ZrPt₂SSe₅ [P3m1] by HSE06+D3(BJ) -> V/N 20.2 Å3/atom
Sn₅GeAs₆ [Cm] by r2SCAN+rVV10 -> V/N 27.2 Å3/atom